{"formula": "OH-terminated α-cristobalite SiO2(101) bearing 4.9 single Si–OH groups per square nanometer", "case": "C atom (in C4H12NO3Si; bonded to 3 H and N) of the adsorbed product of the step O-SiMe2(NMe2)* + O3 → O-SiMe2(NMeCH2-OOOH)* (earlier: SiMe2(NMe2)2 binds at O-H and loses NMe2 as HNMe2), θ = 0.61 nm⁻²", "xc": "r2SCAN ΔSCF on r2SCAN+rVV10 geometries", "remark": "its lab check passed, but had no case like this; the product may have lower forms", "EB(C 1s) (adsorbate-free surface E_vac = 0, calibrated to one experimental line) [eV]": 291.52}